Computed values

harmonic transition-state theory on r2SCAN+rVV10//rev-vdW-DF2 run on dissociation of adsorbed CHCO into adsorbed CHC and O on Ru(0001) (remark: the same calculation in rev-vdW-DF2 missed its lab check on barriers) finished: log10 of the forward rate constant in s⁻¹ (200 °C) = -1.9, log10 of the forward rate constant in s⁻¹ (300 °C) = 0.7, log10 of the forward rate constant in s⁻¹ (400 °C) = 2.4, log10 of the backward rate constant in s⁻¹ (300 °C, per site at unit coverages) = -7.6
harmonic transition-state theory on r2SCAN+rVV10//rev-vdW-DF2 run on dissociation of adsorbed COOH into adsorbed COH and O on W(110) (remark: the same calculation in rev-vdW-DF2 missed its lab check on barriers) finished: log10 of the forward rate constant in s⁻¹ (200 °C) = 11.1, log10 of the forward rate constant in s⁻¹ (300 °C) = 11.5, log10 of the forward rate constant in s⁻¹ (400 °C) = 11.7, log10 of the backward rate constant in s⁻¹ (300 °C, per site at unit coverages) = -5.2
harmonic transition-state theory on RPBE//rev-vdW-DF2 run on reaction Rh(C2H4)(Cp)* → Rh(Cp)* + C2H4* on Rh(211) finished: log10 of the forward rate constant in s⁻¹ (200 °C) = 10.6, log10 of the forward rate constant in s⁻¹ (300 °C) = 11.1, log10 of the forward rate constant in s⁻¹ (400 °C) = 11.4, log10 of the backward rate constant in s⁻¹ (300 °C, per site at unit coverages) = 2.4
harmonic transition-state theory on rev-vdW-DF2 run on CH3OH* → CH3* + OH* on Mo(110) precovered with 7.1 F atoms/nm², 1.12 nm² of surface per periodic cell (remark: this method missed its lab check on clean surfaces' barriers; the barrier may be too high, as the path starts above the reactants' lowest state; the layer rearranges into a higher form than its reference, and a lower one may exist) finished: log10 of the forward rate constant in s⁻¹ (200 °C) = 1.1, log10 of the forward rate constant in s⁻¹ (300 °C) = 3.5, log10 of the forward rate constant in s⁻¹ (400 °C) = 5.1, log10 of the reaction probability per collision from the gas (300 °C, if the layer doesn't block it) = -6.4
harmonic transition-state theory on rev-vdW-DF2 run on reaction Ir(MeCp)(chd)* → Ir(cyclo[CH2CHCHCHCHCH])(MeCp)* + H* on Ir(111) precovered with 1.2 (MeCp) per nm², 1.61 nm² cell, chd: 1,3-cyclohexadiene (remark: this method missed its lab check on clean surfaces' barriers; may be too fast, as any rise to the separated fragments isn't counted) finished: log10 of the forward rate constant in s⁻¹ (200 °C) = 8.1, log10 of the forward rate constant in s⁻¹ (300 °C) = 8.8, log10 of the forward rate constant in s⁻¹ (400 °C) = 9.3
harmonic transition-state theory on RPBE//rev-vdW-DF2 run on the reaction CH3CH(CH3)C(CH3)CH3* → CH3C(CH3)C(CH3)CH3* + H* on Al-terminated RuAl(100) finished: log10 of the forward rate constant in s⁻¹ (200 °C) = 3.5, log10 of the forward rate constant in s⁻¹ (300 °C) = 5.2, log10 of the forward rate constant in s⁻¹ (400 °C) = 6.5, log10 of the backward rate constant in s⁻¹ (300 °C, per site at unit coverages) = 9.2
harmonic transition-state theory on RPBE//rev-vdW-DF2 run on Al(C2H5)2I* → Al(C2H5)I* + C2H5* on Al-terminated θ-CuAl2(001) finished: log10 of the forward rate constant in s⁻¹ (200 °C) = 7.0, log10 of the forward rate constant in s⁻¹ (300 °C) = 7.9, log10 of the forward rate constant in s⁻¹ (400 °C) = 8.4, log10 of the backward rate constant in s⁻¹ (300 °C, per site at unit coverages) = 5.4, log10 of the reaction probability per collision from the gas (300 °C) = -5.4
harmonic transition-state theory on rev-vdW-DF2 run on Nb(CH3)2* → Nb(CH2)(CH3)* + H* on the Si-terminated NbSi2(10-12) surface (remark: this method missed its lab check on barriers; a bond is so stretched that an adsorbate may be little more than its pieces) finished: log10 of the forward rate constant in s⁻¹ (200 °C) = 5.2, log10 of the forward rate constant in s⁻¹ (300 °C) = 6.5, log10 of the forward rate constant in s⁻¹ (400 °C) = 7.5
harmonic transition-state theory on RPBE//rev-vdW-DF2 run on reaction Ru(EtCp)2* → Ru(cyclo[C(CHCH3)CHCHCHCH])(EtCp)* + H* on Ru/Si-terminated CsCl-type RuSi(110) (remark: the reactant is unbound in this method, so this means little) finished: log10 of the forward rate constant in s⁻¹ (200 °C) = -2.6, log10 of the forward rate constant in s⁻¹ (300 °C) = 0.1, log10 of the forward rate constant in s⁻¹ (400 °C) = 2.0
harmonic transition-state theory on optB88-vdW//rev-vdW-DF2 run on dissociation of Mo(HCl)N* into MoN* and HCl* on Mo/N-terminated β-Mo2N(001) (remark: the same calculation in rev-vdW-DF2 missed its lab check on barriers) finished: log10 of the forward rate constant in s⁻¹ (200 °C) = 9.3, log10 of the forward rate constant in s⁻¹ (300 °C) = 9.9, log10 of the forward rate constant in s⁻¹ (400 °C) = 10.3, log10 of the backward rate constant in s⁻¹ (300 °C, per site at unit coverages) = 11.3
harmonic transition-state theory on rev-vdW-DF2 run on the reaction Al(CH3CH(CH2)CH3)I2* → AlI2* + CH3CH(CH2)CH3* on Al-terminated γ-TiAl(110) (remark: this method missed its lab check on barriers; only an estimate, as no saddle converged) finished: log10 of the forward rate constant in s⁻¹ (200 °C) = 9.7, log10 of the forward rate constant in s⁻¹ (300 °C) = 10.1, log10 of the forward rate constant in s⁻¹ (400 °C) = 10.4, log10 of the backward rate constant in s⁻¹ (300 °C, per site at unit coverages) = 10.7, log10 of the reaction probability per collision from the gas (300 °C) = 0.0
harmonic transition-state theory on r2SCAN+rVV10//rev-vdW-DF2 run on the reaction Al(CH3)2ClF* → Al(CH3)2Cl* + F* on Al-terminated Al3Ti(110) (remark: the same calculation in rev-vdW-DF2 missed its lab check on barriers) finished: log10 of the forward rate constant in s⁻¹ (200 °C) = 0.7, log10 of the forward rate constant in s⁻¹ (300 °C) = 2.9, log10 of the forward rate constant in s⁻¹ (400 °C) = 4.5